We ran r²SCAN on a niobium-for-titanium substitution in Heusler TiCo₂Ga (site fraction 1/8) and found that its density of states within about 0.4 eV of the Fermi energy is 0.397 states/eV per atom, its degree of spin polarisation around EF is 61.27 %, its net spin magnetic moment per cell is 9.096 μB and its largest single-site spin moment (m_max) is 0.863 μB.
When a germanium-for-sulfur substitution in stannite Cu₂CdSnS₄ (site fraction 1/16) is calculated with HSE (remark: doubtful), the net spin magnetic moment per cell is 0.000 μB and the largest single-site spin moment (m_max) is 0.000 μB.
We ran PET-OMat-S (machine-learned potential) on an indium-for-gallium substitution (site 2 of 3) in orthorhombic Sr₂AgGa₄Ge₃ (space group C222) (site fraction 1/12) and found that its ΔE_sub is 0.28 eV.
We ran HSE on a neutral bromine-on-gold antisite defect in orthorhombic Cs₄AuBr₃ (space group Cmmm) (32-atom cell, chemical potentials of the pure elements) and found that its E_f is -3.45 eV.